DFT results

Task: estimate the r²SCAN+rVV10 result for RbErP2Se7 in C2.
Answer: energy of formation -0.8 eV per atom

Task: estimate the r²SCAN result for Hf2TaNb5 in I4/mmm.
Answer: absorption of a small sphere in water (400 to 700 nm) 17 μm²/μm³ and absorption of a small sphere in water (700 to 1350 nm) 3.4 μm²/μm³